Computed values

Q: What does HSE give for Rh4Pt6NiRu (space group P-1)?
A: The computed E_gap is 0.00 eV.